cubic perovskite KYbF3 in Pm-3m was studied in SevenNet-l3i5 (machine-learned potential) (remark: without LO-TO splitting), where its top optical phonon equals 391 cm-1.
Within PBEsol+DMFT, palladium platinum silver oxide (PdPt2AgO6) in Cmmm (under biaxial strain of +2.4% in the (001) plane) is found to have a largest lasting moment of a d shell in the paramagnet of 0.019 μB, a largest instantaneous moment of a d shell of 0.845 μB and a mass enhancement of the quasiparticles of 1.000.
IrPtNi2Al4 in I4mm (-1.5% uniaxial strain along [110]) was studied in PBEsol, where its volume equals 12.9 Å³/atom.
Within HISS, CrAlF6 in Fm-3m is found to have a largest spin moment on one atom of 2.583 μB.
BaPbHf2O6 in Pmm2 (+4.5% shear strain between [001] and [010]) was studied in PBEsol, where its calculated band gap equals 3.51 eV.
Within LDA, CrB-type zirconium monosilicide (+2.25% [100] uniaxial strain) is found to have a density of states within about 0.2 eV of the Fermi level of 0.266 states/eV per atom, a mean Fermi velocity of 4.812 10⁵ m/s, an energy relative to the unstrained cell of 4.472 meV/atom and a uniaxial stress, positive in tension of 3.848 GPa.
Within PBEsol, Nb2MnPd9 in P4/mmm is found to have a lowest optical phonon at the zone centre (negative if imaginary) of 79.63 cm⁻¹.
Within HSE06, BaAgZn2 intermetallic in R-3m is found to have a bulk modulus of 37 GPa.